We ran HSE06-D3(BJ) on r2SCAN+rVV10 geometries on a bilayer of GaSe-type In2SeTe (Se-In-In-Te from the bottom) on GaSe-type In2SeTe (Te-In-In-Se from the bottom) midway between AbbA BaaB and AbbA CbbC stacking (sites lettered from the bottom, anions in capitals) (remark: not checked against measurements; sensitive to the layer spacing, which this method didn't relax) and found that its energy relative to AbbA BaaB stacking is 27.88 meV per unit cell.